First-principles data

crystal  space group  system  method  result  measured
tetragonal CaNaO₂  P4/mmm, #123  -  DFT (PBEsol)  highest zone-center phonon frequency of the computed cell 427.5 cm⁻¹  -
rhombohedral NiO  R3̄m, #166  under +3.6% shear between [112̄0] and [11̄00]  DFT (PBE)  highest zone-center phonon frequency of the computed cell 429.6 cm⁻¹; largest atomic spin magnetic moment 1.348 Bohr magnetons; strain energy Es 2.818 meV per atom; shearing stress 2.741 GPa  unstrained NiO (rhombohedral, R-3m): ordered moment = 2 μB (for Ni, neutron diffraction)
TiTaNbN3  C2/m  -  PET-MAD-S 1.6 (machine-learned potential)  highest zone-center phonon frequency of the computed cell 594.0 cm⁻¹; energy per atom referenced to the Imm2 atomic arrangement -0.935 meV per atom  -
tetragonal Sr₂ZrSnO₆  P4/mbm, #127  -  MACE-MPA-0 (machine-learned potential)  highest zone-center phonon frequency of the computed cell 755.9 cm⁻¹; energy per atom referenced to the I4/m atomic arrangement 13.97 meV per atom  -
monoclinic HfMoO₅  Cm, #8  ordered, space group Cm, 71% unlike pairs  DFT (PBEsol)  highest zone-center phonon frequency of the computed cell 949.9 cm⁻¹; energy per atom referenced to the Pm atomic arrangement -35.05 meV per atom  -
orthorhombic Ag₂InGaTe₄  Ama2, #40  -  SevenNet-l3i5 (machine-learned potential)  highest zone-center phonon frequency of the computed cell 187.9 cm⁻¹; energy per atom referenced to the I4̄ atomic arrangement 36.29 meV per atom  -
NaBaZrBiO6  P4/nmm  -  MACE-MPA-0+D3(BJ) (machine-learned potential)  highest zone-center phonon frequency of the computed cell 774.9 cm⁻¹; energy per atom referenced to the F4̄3m atomic arrangement -9.520 meV per atom  -
orthorhombic LiGaS₂  Amm2, #38  -  PET-MAD-S 1.6 (machine-learned potential)  highest zone-center phonon frequency of the computed cell 401.4 cm⁻¹  -
tetragonal NaAg₂PS₄  P4̄2c, #112  -  MACE-MPA-0+D3(BJ) (machine-learned potential)  highest zone-center phonon frequency of the computed cell 522.5 cm⁻¹; energy per atom referenced to the I4̄2m atomic arrangement 53.36 meV per atom  -
tetragonal Sr₂HfZrO₆  P4/mcc, #124  -  MACE-MPA-0 (machine-learned potential)  highest zone-center phonon frequency of the computed cell 778.6 cm⁻¹; energy per atom referenced to the I4/m atomic arrangement 0.416 meV per atom  -
tetragonal MgMnSe₂  P4̄m2, #115  1 GPa  DFT (PBE)  highest zone-center phonon frequency of the computed cell 286.7 cm⁻¹; largest atomic spin magnetic moment 4.040 Bohr magnetons  -
Sc2O3  C2/m  -  r2SCAN meta-GGA  highest zone-center phonon frequency of the computed cell 676.9 cm⁻¹  -
tetragonal TlGaSeTe  P4/mbm, #127  -  MACE-MPA-0 (machine-learned potential)  highest zone-center phonon frequency of the computed cell 230.4 cm⁻¹; energy per atom referenced to the Fmmm atomic arrangement -8.106 meV per atom  -
cubic KTaO₃  -  -  MACE-MPA-0 (machine-learned potential)  highest zone-center phonon frequency of the computed cell 880.7 cm⁻¹  -
tetragonal ordered Ca₀.₅Sr₀.₅O  P4/mmm, #123  -  DFT (PBEsol)  highest zone-center phonon frequency of the computed cell 378.5 cm⁻¹  -
EuBi3  P4/mmm  -  DFT (PBEsol)  highest zone-center phonon frequency of the computed cell 99.64 cm⁻¹; largest atomic spin magnetic moment 6.799 Bohr magnetons  -
monoclinic CuCrO₂  C2/m, #12  -  SevenNet-0 (machine-learned potential)  highest zone-center phonon frequency of the computed cell 590.1 cm⁻¹  -
hawleyite (CdS)  -  -  PET-OMat-S (machine-learned potential)  highest zone-center phonon frequency of the computed cell 273.8 cm⁻¹  -
cubic KNbO₃  Pm3̄m, #221  -  MACE-MPA-0 (machine-learned potential)  highest zone-center phonon frequency of the computed cell 847.9 cm⁻¹  -
rhombohedral HTaO₃  R3̄c, #167  -  DFT (PBEsol)  highest zone-center phonon frequency of the computed cell 1260 cm⁻¹  -
Re2MoO9  I4/mmm  I4/mmm order with 67% unlike pairs  PET-OMat-S (machine-learned potential)  highest zone-center phonon frequency of the computed cell 1029 cm⁻¹; energy per atom referenced to the P4/mmm atomic arrangement 1.540 meV per atom  -
trigonal GeHfO₄  P3̄m1, #164  ordered, space group P3m1, 38% unlike pairs  DFT (PBEsol)  highest zone-center phonon frequency of the computed cell 1049 cm⁻¹; energy per atom referenced to the P6̄m2 atomic arrangement 64.08 meV per atom  -
monoclinic KCrO₂  C2/m, #12  -  DFT (PBE)  highest zone-center phonon frequency of the computed cell 526.1 cm⁻¹; largest atomic spin magnetic moment 2.389 Bohr magnetons  -
rhombohedral TiSiO₄  R3m, #160  -  rigid-ion Morse (force field)  highest zone-center phonon frequency of the computed cell 1059 cm⁻¹; energy per atom referenced to the F4̄3m atomic arrangement 9.868 meV per atom  -